tetragonal (P42/nmc) Hf0.5Zr0.5O2 with Gd on 12.5% of the cation sites and compensating vacancies on 3.12% of the O sites, clamped to the polar phase's (001) plane at 0% biaxial strain, in its own lowest orientation, one quasi-random Hf14Zr14Gd4O62 cell by HSE06 on r2SCAN+rVV10 geometries (remark: not checked against measurements; the tetragonal cell is distorted, and is tetragonal only on average; 4f levels left out) → calculated bandgap energy (counting any defect levels) 5.47 eV
tetragonal (P42/nmc) HfO2, clamped to the polar phase's (001) plane at +1% biaxial strain, in its own lowest orientation by HSE06 on r2SCAN+rVV10 geometries (remark: not checked against measurements) → calculated bandgap energy 6.37 eV
monoclinic (P21/c) HfO$_{2}$ where La and Ge occupy 12.5% and 6.25% of the cation sites and compensating vacancies occupy 3.12% of the O sites, no applied stress, one SQS realization with cell contents Hf$_{26}$La$_{4}$Ge$_{2}$O$_{62}$ by DFT-HSE06 (remark: not checked against measurements; the monoclinic phase is strongly distorted) → calculated bandgap energy (counting any defect levels) 5.25 eV
AlN (wurtzite), In content 25% of cation sites, zero stress, one Al$_{36}$In$_{12}$N$_{48}$ SQS supercell, best unconstrained minimum-energy path found for switching 48 f.u. by HSE06 on r2SCAN+rVV10 geometries → calculated bandgap energy (at the transition state) 3.38 eV
Hf$_{0.5}$Zr$_{0.5}$O$_{2}$:Y (Pca2₁, 6.25% cation-site substitution, 1.56% of O sites vacant for charge balance), -3% biaxial strain relative to the polar phase's (111) plane, lowest-energy orientation for this phase, one Hf$_{15}$Zr$_{15}$Y$_{2}$O$_{63}$ SQS cell by HSE06 on r2SCAN+rVV10 geometries (remark: not checked against measurements) → calculated bandgap energy (counting any defect levels) 4.88 eV
HfO$_{2}$:Ba (Pca2₁, 3.12% cation-site substitution, 1.56% of O sites vacant for charge balance), -3% biaxial strain relative to the polar phase's (111) plane, lowest-energy orientation for this phase, one Hf$_{31}$BaO$_{63}$ SQS cell by DFT-r2SCAN (remark: not checked against measurements) → calculated bandgap energy (counting any defect levels) 4.44 eV
wurtzite ZnO with Cd on 33.3% of the cation sites, stress-free, one quasi-random Zn32Cd16O48 cell by DFT-r2SCAN (remark: the same calculation in HSE06 missed its lab check) → calculated bandgap energy (counting any defect levels) 0.69 eV
monoclinic P21/c HfO$_{2}$ doped with 3.12% Sn on the cation sites, no applied stress, one SQS realization with cell contents Hf$_{31}$SnO$_{64}$ by DFT-HSE06 (remark: not checked against measurements) → calculated bandgap energy (counting any defect levels) 5.46 eV
zinc and silicon co-doped GaN, hexagonal BN-like polymorph with planarity enforced, 25% and 25% of cation sites respectively, no applied stress, one SQS realization with cell contents Ga$_{24}$Zn$_{12}$Si$_{12}$N$_{48}$ by DFT-PBEsol (remark: the same calculation in HSE06 missed its lab check) → calculated bandgap energy (counting any defect levels) 0.98 eV
wurtzite GaN with Zn on 4.17% of the cation sites and O on 4.17% of the anion sites, stress-free, one quasi-random Ga46Zn2N46O2 cell by HSE06 on r2SCAN+rVV10 geometries (remark: this method missed its lab check) → calculated bandgap energy (counting any defect levels) 3.12 eV
AlN:Zr with compensating cation vacancies, layered hexagonal with the layers fixed flat, cation-site fractions 18.8% Zr and 6.25% vacant, no applied stress, one SQS realization with cell contents Al$_{36}$Zr$_{9}$N$_{48}$ by HSE06 on r2SCAN+rVV10 geometries (remark: this method missed its lab check) → calculated bandgap energy (counting any defect levels) 2.82 eV
two-dimensional SnSe monolayer with the SnS-type lattice, under -1% biaxial strain, relaxed from a polar initial structure by r2SCAN+rVV10 (remark: not checked against measurements) → calculated bandgap energy 1.27 eV